Rb2PbHg2Te4 (space group C2/m) / r2SCAN+rVV10 / electric field gradient V$_{zz}$ at Hg 19.0 ×10²¹ V/m² / Hg quadrupolar asymmetry parameter η$_{Q}$ 0.80 / size of the Hg NMR quadrupolar coupling C$_{Q}$ 178 MHz / highest pure quadrupole resonance frequency of mercury 98.1 MHz
Fm-3m BaO(100) on Pnma Ba3GeO(010) / r2SCAN+rVV10 / interfacial dipole shift -0.63 eV
Li2 Mn1 O8 Rh3 (space group R$\bar{3}$m, No. 166) / HSE06 / magnitude of the largest Mn magnetic moment within atomic spheres 2.88 Bohr magnetons / magnitude of the largest Rh magnetic moment within atomic spheres 0.57 Bohr magnetons
Cu3 O6 V1 (space group Cmc2$_{1}$, No. 36), evaluated at temperature T = 300 K / r2SCAN / frequency below which phonons contribute 90% of κ$_{L}$ in 100 nm grains 259 1/cm